Simulation summary

| formula | case | theory | remark | baseline mean ICOHP per surviving Ru–Ru back bond, prior to modification, surface Ru that goes on to bond 1 added O [eV] | ICOHP_avg,after of retained Ru–Ru back bonds for surface Ru coordinated by 1 added O [eV] |
|---|---|---|---|---|---|
| initially clean Ru(10-10) after adsorption of 17.4 O atoms per nm² | 0.92 nm^2 surface supercell | r2SCAN+rVV10 | a rebuilt layer, which a real surface needn't reach; from a provisional projection; r2SCAN+rVV10's magnetism here may be an artefact | -1.50 | -1.44 |